Computed values

Sn4MgCd3O8, sheet; r²SCAN (remark: doubtful: it includes the strain energy of another functional's geometry); ΔE_mix vs. isostructural 2D SnCdO2 and 2D SnMgO2: 1.665 meV/atom